Computed values

At the PBE level, NiPdCoFe [Pmmm, orthorhombic] (-1.5% uniaxial strain parallel to [010]) shows a volume of 12.3 Å³/atom.